binary-encounter-Bethe (BEB) theory on Hartree-Fock orbitals with an ωB97M-V threshold predicts that gaseous PhSH (name: benzenethiol) has a peak total electron-impact ionization cross section of 16.2 Å².
r2SCAN gives a complex of an As-for-Si substitution and a missing O atom (AsSi–VO) in alpha-quartz SiO$_2$ (P3$_2$21, #154) (net charge -1 e) a Bader charge of Si (mean over 2 atoms 3.9 Å from the defect's centre) of 3.21 e and a Bader charge of O (one atom 4.9 Å from the defect's centre) of -1.62 e.
harmonic transition-state theory on r2SCAN+rVV10//rev-vdW-DF2 predicts that the reaction RuH* → Ru* + H* on Al-terminated RuAl(100) (remark: the same calculation in rev-vdW-DF2 missed its lab check on barriers) has a log10 of the forward rate constant in s⁻¹ (200 °C) of 4.5, a log10 of the forward rate constant in s⁻¹ (300 °C) of 5.9, a log10 of the forward rate constant in s⁻¹ (400 °C) of 6.9 and a log10 of the backward rate constant in s⁻¹ (300 °C, per site at unit coverages) of 10.6.
rev-vdW-DF2 predicts that cyclo[C(C(C)(CH))CCC(CH$_3$)(O)CHCH]* + O* → cyclo[C(C(C)$_2$)CCC(CH$_3$)(O)CHCH]* + OH* on Ru(10$\bar{1}$1) (remark: not checked against measurements) has a reaction energy (each species adsorbed separately) of 0.80 eV.
r2SCAN+rVV10 gives a surface Hf atom (bonded to 6 O, and to Cl of the adsorbate; 1.6 Å below the adsorbate-free surface's top heavy atom; one of 2 alike) beside intact adsorbed AlCl3 on monoclinic HfO$_2$($\bar{1}$11) hydroxylated to 2.3 bridged and 2.3 terminal OH groups/nm² (coverage 0.76 × 10¹⁴ cm⁻²) a shortest bond length Hf-O of 2.02 Å, a longest bond length Hf-O of 2.27 Å and a bond length Hf-Cl (to the adsorbate) of 2.62 Å.
r2SCAN+rVV10 predicts that a rutile TiO$_2$/SiO$_2$ (001) superlattice (layers alternately 2 and 1 cation planes thick, unstressed P21/c cell, parent rutile coordinate system with a ≤ b) (remark: this method missed its lab check; undoped rutile TiO2 comes out much too soft) has a soft-mode frequency along a of 172 cm-1, a soft-mode frequency along b of 171 cm-1, a soft-mode frequency along c of 272 cm-1, a soft-mode share of the ionic permittivity along a of 0.49, a soft-mode share of the ionic permittivity along b of 0.50 and a soft-mode share of the ionic permittivity along c of 0.95.
transition-state theory on r2SCAN+rVV10 gives the reaction [C2H3O2]* + Ru(tmm)(CO)3 → [C2H3O2]Ru(tmm)(CO)2* + CO (Ru(tmm)(CO)3 = tricarbonyl(trimethylenemethane)ruthenium) at a full inhibitor layer of acetic acid (bound by AcOH + OH* → C2H3O2* + H2O; 3.4 per nm²) on a-WO$_3$ surface (4.1 OH nm⁻²) representing the native oxide of tungsten (supercell area 1.46 nm², p$_{gas}$ = 10 Pa) (remark: not checked against measurements; an unconfirmed saddle; one patch of a glass that a learned potential made; with estimated vibrations) a log10 of the net rate per site in s⁻¹, ignoring competing reactions (150 °C) of -16.3, a log10 of the net rate per site in s⁻¹, ignoring competing reactions (250 °C) of -13.3 and a log10 of the net rate per site in s⁻¹, ignoring competing reactions (350 °C) of -11.3.
r2SCAN predicts that a regular Si-Si bond with added 2 F near the interface of SiO2 on Si(001) (model 2) (located in Si, interface 1 at a distance of 1.9 Å) (remark: one site in one model; shallow levels aren't counted) has a stable charge across the gap of Si of 0.00 e.
HSE06 predicts that a V_O + H + F complex near the a-Al$_2$O$_3$/a-InGaZnO$_4$ interface (within non-crystalline Al$_2$O$_3$, 0.4 Å from interface no. 2) (remark: one site in one model; a metastable level; includes a wider rearrangement of the stack; this method missed its lab check) has a transition level above valence band of amorphous InGaZnO4 (+1/0) of 2.37 eV.
rev-vdW-DF2 gives Cu(CF3C(O)CC(CF3)O)(cod) adsorbed on Cu(111) (cod: 1,5-cyclooctadiene) (remark: some starts fell apart, so it may be short-lived) a net Bader charge on the adsorbate of -0.65 e, a work function change on adsorption (one adsorbate per 1.41 nm²) of -0.49 eV and a highest harmonic wavenumber of the adsorbate of 3075 cm-1.
transition-state theory on HSE06-D3(BJ)//r2SCAN+rVV10 gives the reaction Ru(EtCp)* + H2 → RuH* + EtCpH on amorphous Si3N4 with 4.3 NH2 and 4.3 NH per nm², carrying the product of N-H* + Ru(EtCp)2 → N-Ru(EtCp)* + EtCpH (supercell area 1.16 nm², p$_{gas}$ = 10 Pa) (remark: not checked against measurements; a structure isn't fully relaxed; its edge-sharing tetrahedra may be unusually reactive; one patch of a glass that a learned potential made; the precursor's own reaction is doubtful; the product can fall back, so it assumes a further step that takes 1 s; the slab has a lower form; with estimated vibrations) a log10 of the net rate per site in s⁻¹, ignoring competing reactions (150 °C) of -20.5, a log10 of the net rate per site in s⁻¹, ignoring competing reactions (250 °C) of -18.8, a log10 of the net rate per site in s⁻¹, ignoring competing reactions (350 °C) of -16.8 and a log10 of the net rate per site in s⁻¹, ignoring competing reactions (450 °C) of -13.5.
ωB97M-V//ωB97X-D3(BJ) gives the gas-phase dissociative electron attachment e⁻ + Ir(Me-amd)(C2H4)2 → Ir(Me-amd)(C2H4)⁻ + C2H4 (Me-amd: N,N'-dimethylacetamidinato) (remark: not checked against measurements) a thermochemical threshold energy at 0 K of 1.08 eV.
PBEsol ΔSCF on r2SCAN+rVV10 geometries gives a surface O atom (bonded to Al, and to P of the adsorbate; level with the adsorbate-free surface's top heavy atom) beside reacted PCl3 (split into Cl2P (on O) and HCl (with H from the slab, with no bond to the surface)) on Al$_2$O$_3$ (amorphous, 7.2 surface OH per nm²) (coverage 0.90 × 10¹⁴ cm⁻²) (remark: its lab check passed, but had no case like this; one small patch, and a learned potential made the glass; the surface is metastable, as it has a lower form; other products may be lower) a core-level O 1s binding energy (from the vacuum level of the adsorbate-free surface, calibrated to one measured line) of 537.01 eV and a core-level O 1s binding-energy shift (relative to the substrate's own line) of 0.97 eV.
r2SCAN gives a Ga atom (neighbours O at 1.83, 1.85, 1.85 and 1.92 Å; nearest metal Zn at 3.05 Å; 3.78 Å from the defect) at an O vacancy (charge +2; the missing O was bonded to 2 In, 1 Ga and 1 Zn; nearest metals Ga at 2.1 Å, In at 2.4 Å, Zn at 2.6 Å, In at 2.8 Å and Zn at 3.2 Å) in amorphous InGaZnO$_4$ (remark: not checked against measurements; a learned potential made the glass; includes a lasting rearrangement of the glass; without the cell's charged background, about 0.2 eV higher per unit of positive charge; with the core hole its sign may differ) an initial-state Ga 1s binding-energy shift (relative to its element's mean in the defect-free film) of 0.29 eV and an initial-state Ga 1s binding-energy shift (relative to the same atom without the defect) of 0.35 eV.
DD-r2SCAN gives a complex of a C interstitial defect and an O interstitial defect (C$_{i}$–O$_{i}$) in c-Si (total magnetic moment 1 μB for q = +1 and 0 μB for q = 0) (remark: such barriers missed their lab check, and real ones can be far lower) a classical capture barrier from the configuration-coordinate curves (electron capture at charge +1) of 1.31 eV, a Marcus capture barrier (electron capture at charge +1) of 1.15 eV, a classical capture barrier from the configuration-coordinate curves (hole capture at charge 0) of 0.26 eV and a Marcus capture barrier (hole capture at charge 0) of 0.21 eV.
r2SCAN+rVV10 gives La-doped layered hexagonal Al$_{0.67}$Sc$_{0.33}$N (8.33% of cation sites, layers held flat) (wz (0001) in-plane lattice, ε$_∥$ = +3%, 1 SQS, Al$_{28}$Sc$_{16}$La$_4$N$_{48}$) (remark: not checked against measurements) a lattice constant a of 3.429 Å and a lattice constant c of 4.538 Å.
r2SCAN predicts that an O atom (bonded to 1 In and 2 Ga at 1.84 to 2.10 Å) in a-In-Ga-O (cation ratio In:Ga = 2:1) (non-defective cell, melt-quench realization 1) (remark: such values missed their lab check; a learned potential made the glass) has a quadrupole coupling C_Q of ¹⁷O of 4.32 MHz and a field-gradient asymmetry η of 0.15.
RPBE//rev-vdW-DF2 predicts that W(C$_6$H$_6$) on W(110) (remark: the same calculation in rev-vdW-DF2 missed its lab check) has a formation energy (against W(s), CH4(g) and H2(g)) of 7.12 eV.
r2SCAN+rVV10 gives P21/c HfO$_2$ with 12.5% of the cations replaced by Ce (zero external stress, random alloy modelled by one Hf$_{28}$Ce$_4$O$_{64}$ SQS) (remark: not checked against measurements) an energy relative to the polar Pca21 phase of -13.3 meV per formula unit.
r2SCAN+rVV10 gives a full inhibitor layer of methanethiol (bound by MeSH → CH3S* + ½ H2) on bare TiN(100) (1.78 nm² cell, 6.2 molecules per nm²) (remark: its electronic state is in doubt) a work function of 3.61 eV.
LDA predicts that wz-GaN:Zn,Ta with 33.3% Zn and 16.7% Ta as percentages of all cation sites (stress-free, Ga$_{24}$Zn$_{16}$Ta$_8$N$_{48}$ SQS supercell, one configuration, monodomain) (remark: the same calculation in r2SCAN+rVV10 missed its lab check) has a piezoelectric constant d33 of 9.7 pm/V, a piezoelectric constant d31 of -3.7 pm/V, a piezoelectric constant d15 of -3.0 pm/V and a piezoelectric constant d33,f of a clamped film (along c) of 6.44 pm/V.
B2GP-PLYP-D3(BJ)//ωB97X-D3(BJ) predicts that the gas-phase dissociative electron attachment e⁻ + NiCl2(NH3) → NiCl(NH3)⁻ + Cl (remark: not checked against measurements; a ground state's spin is unsure) has a thermochemical threshold energy at 0 K of 2.53 eV.
optB88-vdW//rev-vdW-DF2 predicts that TaCp(CO)4 adsorbed on Si-terminated TaSi2(10-12) (remark: the same calculation in rev-vdW-DF2 missed its lab check; the surface itself rearranges) has an adsorption energy (negative if bound) of -1.20 eV and a formation energy (against Ta(s), CH4(g), H2O(g) and H2(g)) of 11.31 eV.
optB88-vdW//rev-vdW-DF2 gives the surface reaction N$_2$H$_4$* + O* ⟶ NH$_2$NH* + OH* on the Mo(111) slab (remark: not checked against measurements) a reaction energy (each species adsorbed separately) of -0.56 eV.
HSE06 on r2SCAN geometries predicts that the intrinsic SF on (111) in ZnTe (F$\bar{4}$3m, #216) (ε$_⊥$ = −3% (tension positive), energies as enthalpies at the resulting constant normal stress) has a step in an electron's potential energy across the fault (going towards the cation face) of -0.020 eV.
RPBE predicts that B segregated at the Σ9 (114)[1$\bar{1}$0] symmetric tilt grain boundary in fcc Ir (solute concentration at the boundary of 1 atom/1.25 nm²) (remark: the same calculation in r2SCAN missed its lab check) has a segregation energy from an interstitial site in bulk Ir (negative if bound) (most stable site) of -1.56 eV.
r2SCAN+rVV10 predicts that Cu (single atom) / free-standing pristine 1L 1T-PtS$_2$ (remark: not checked against measurements) has a barrier to pass through the sheet from where it lands of 2.19 eV.
B2GP-PLYP-D3(BJ)//ωB97X-D3(BJ) gives the SiBr$_3$ + H⁺ + 2e⁻ channel in the electron ionization of gas-phase SiHBr$_3$ (remark: not checked against measurements) a thermochemical threshold energy at 0 K of 17.20 eV.
rev-vdW-DF2//r2SCAN+rVV10 predicts that adsorbed ZrCl$_4$ on 4H-SiC(0001):OH with every surface Si site bearing one OH (not dissociated, surface concentration 1.02E14 cm-2) (remark: not checked against measurements; an idealized termination) has an adsorption energy (negative if bound) of -0.36 eV.
r2SCAN predicts that a Ga atom (bonded to 5 O; 3.48 Å from the defect) at interstitial H (charge -1; as a hydroxyl; nearest metals Zn at 2.4 Å, In at 2.7 Å, In at 2.8 Å, Ga at 2.8 Å and Ga at 3.0 Å) in non-crystalline In–Ga–Zn oxide with [In]:[Ga]:[Zn] = 1:3:2 (remark: such values missed their lab check; a learned potential made the glass; it may ionize in a larger cell; metals trap two of the electrons, and in HSE06 such forms are almost never as stable as charge +1; the sign means little, as η is near 1) has a quadrupole coupling C_Q of ⁷¹Ga of -15.5 MHz and a field-gradient asymmetry η of 0.90.
r2SCAN-D4//ωB97X-D3(BJ) gives the gas-phase ion-pair formation e⁻ + AlHI → AlH⁺ + I⁻ + e⁻ (remark: not checked against measurements) a thermochemical threshold energy at 0 K of 7.56 eV.
r2SCAN-D4/SMD//B3LYP-D4 predicts that the aqueous oxidation of the Si-Ge bond of Si(GeH3)(OH)2-GeH3 (a cluster model of SiGe) by HOCl (3 further explicit waters, etchant at 1 mol/L, multistep oxidation) (remark: this method missed its lab check; the change with temperature is unreliable; ωB97M-V's barriers for Ge and SiGe are far above those from measured etch rates) has a log10 of the Eyring rate per bond in s⁻¹ (80 °C, 1 mol/L of etchant) of 3.3.